magnesium nickel manganese fluoride (MgNiMnF6) in P-42_1m, temperature: 300 by Boltzmann equation in r2SCAN+U (remark: without scattering by spins) → mean phonon thermal conductivity κph at 300 K calculated using r2SCAN with a Hubbard U correction 7.30 W m-1 K-1, r2SCAN+U BTE phonon thermal conductivity κph in the direction of poorest heat conduction at 300 K 6.78 W m-1 K-1, r2SCAN+U Boltzmann-transport phonon thermal conductivity anisotropy factor (highest/lowest direction) at T = 300 K 1.24
samarium manganese oxide (Sm7Mn9O28) in Pm, temperature: 300 by Boltzmann equation in r2SCAN+U (remark: without scattering by spins) → mean phonon thermal conductivity κph at 300 K calculated using r2SCAN with a Hubbard U correction 1.85 W m-1 K-1, r2SCAN+U BTE phonon thermal conductivity κph in the direction of poorest heat conduction at 300 K 1.72 W m-1 K-1, r2SCAN+U Boltzmann-transport phonon thermal conductivity anisotropy factor (highest/lowest direction) at T = 300 K 1.18
magnesium vanadium oxide (MgVO2) in P4/mmm, temperature: 300 by Boltzmann equation in r2SCAN+U (remark: without scattering by spins) → mean phonon thermal conductivity κph at 300 K calculated using r2SCAN with a Hubbard U correction 41.1 W m-1 K-1, r2SCAN+U BTE phonon thermal conductivity κph in the direction of poorest heat conduction at 300 K 35.80 W m-1 K-1, r2SCAN+U Boltzmann-transport phonon thermal conductivity anisotropy factor (highest/lowest direction) at T = 300 K 1.22
magnesium vanadium oxide (Mg4VO5) in R-3m, temperature: 300 by Boltzmann equation in r2SCAN+U (remark: without scattering by spins) → mean phonon thermal conductivity κph at 300 K calculated using r2SCAN with a Hubbard U correction 27.4 W m-1 K-1, r2SCAN+U BTE phonon thermal conductivity κph in the direction of poorest heat conduction at 300 K 19.59 W m-1 K-1, r2SCAN+U Boltzmann-transport phonon thermal conductivity anisotropy factor (highest/lowest direction) at T = 300 K 1.59